First-principles data

When a (11-20) film of Bi (about 9 Å thick) is calculated with DFT-PBEsol (remark: doubtful), the density of states within about 0.2 eV of the Fermi level is 0.264 states/eV per atom.